Computed values

We ran ωB97M-V with measured sublimation enthalpies on the reaction Co(acac)2(g) + 16 H2O(g) → Co(s) + 10 CO2(g) + 23 H2(g) (acac: acetylacetonate) (remark: this method missed its lab check) and found that its reaction enthalpy at 298 K is 7.81 eV.
We ran ωB97M-V with measured sublimation enthalpies on the reaction 1/2 [NiCl2]2(g) → Ni(s) + Cl2(g) (remark: this method missed its lab check) and found that its reaction enthalpy at 298 K is 1.36 eV.
We ran ωB97M-V with measured sublimation enthalpies on the reaction IrCp(CO)2(g) + 5/2 NH3(g) → Ir(s) + 5/2 C2H4(g) + 2 CO(g) + 5/4 H2(g) + 5/4 N2(g) (remark: this method missed its lab check) and found that its reaction enthalpy at 298 K is 2.12 eV.
When the reaction Pt(CH3)2(CO)2(g) + 5/3 O3(g) → Pt(s) + 2/3 CO2(g) + 2 CO(g) + 5/3 O2(g) + 4/3 CH4(g) + 1/3 H2O(g) is calculated with ωB97M-V with measured sublimation enthalpies (remark: this method missed its lab check), the reaction enthalpy at 298 K is -7.90 eV.
We ran CCSD(T) with measured sublimation enthalpies on the reaction MoCp(CO)2(NO)(g) + 8/3 O3(g) → Mo(s) + 4 CO2(g) + 3 CO(g) + 5/2 H2(g) + 1/2 N2(g) and found that its reaction enthalpy at 298 K is -21.63 eV.
When the reaction Rh(acac)3(g) + 69/4 O2(g) → Rh(s) + 15 CO2(g) + 21/2 H2O(g) (acac: acetylacetonate) is calculated with ωB97M(2) with measured sublimation enthalpies (remark: the same calculation in ωB97M-V missed its lab check), the reaction enthalpy at 298 K is -74.68 eV.
We ran CCSD(T) with measured sublimation enthalpies and rev-vdW-DF2's formation energy of the solid on the reaction Ti(N(CH3)2)4(g) + SiH3N(CH3)2(g) → TiSi(s) + HN(CH3)2(g) + 4 CH3NCH2(g) + 3 H2(g) and found that its reaction enthalpy at 298 K is 4.48 eV.
When the reaction Ru(Me-amd)2(CO)2(g) + 4 H2O(g) → Ru(s) + 4 HCN(g) + 6 CO(g) + 11 H2(g) (Me-amd: N,N'-dimethylacetamidinate) is calculated with ωB97M(2) with measured sublimation enthalpies (remark: the same calculation in ωB97M-V missed its lab check), the reaction enthalpy at 298 K is 11.90 eV.
When the conversion of 5 Ti(C6H6)2 and 3 Si2H6 gas molecules into one formula unit of solid Ti5Si3 plus 10 C6H6, 3 H2 and 3 SiH4 in the gas phase is calculated with ωB97M(2) with measured sublimation enthalpies and rev-vdW-DF2's formation energy of the solid (remark: the same calculation in ωB97M-V missed its lab check), the reaction enthalpy at 298 K is -7.48 eV.
When the reaction NiCp(NO)(g) + 4 SiHCl3(g) + 4 H2(g) → NiSi(s) + CpH(g) + 3 SiCl2(g) + 6 HCl(g) + NH3(g) + H2O(g) is calculated with CCSD(T) with measured sublimation enthalpies and rev-vdW-DF2's formation energy of the solid, the reaction enthalpy at 298 K is 5.09 eV.
When the reaction 5 MoOCl4(g) + 26 SiH3Cl(g) → Mo5Si3(s) + 5 SiCl4(g) + 13 SiCl2(g) + 5 SiO(g) + 39 H2(g) is calculated with ωB97M-V with measured sublimation enthalpies and rev-vdW-DF2's formation energy of the solid (remark: this method missed its lab check), the reaction enthalpy at 298 K is -1.63 eV.
When the reaction 2 Ni(CH2CHCH2)2(g) + 13/2 [AlH(CH3)2]2(g) → Ni2Al3(s) + 4 Al(CH2CHCH2)(CH3)2(g) + 6 Al(CH3)3(g) + 13/2 H2(g) is calculated with CCSD(T) with measured sublimation enthalpies and rev-vdW-DF2's formation energy of the solid, the reaction enthalpy at 298 K is 0.02 eV.
We ran CCSD(T) with measured sublimation enthalpies on W(s) formation from WF6(g) and 3 CH3CH(CH3)OH(g) with 3 CH3C(CH3)O(g) and 6 HF(g) as by-products and found that its reaction enthalpy at 298 K is 3.61 eV.
When the reaction CoH(PF3)4(g) + 2 SiH3CH3(g) → CoSi2(s) + 4 PF3(g) + 5/2 H2(g) + 2 CH4(g) is calculated with ωB97M(2) with measured sublimation enthalpies and rev-vdW-DF2's formation energy of the solid (remark: the same calculation in ωB97M-V missed its lab check), the reaction enthalpy at 298 K is 1.90 eV.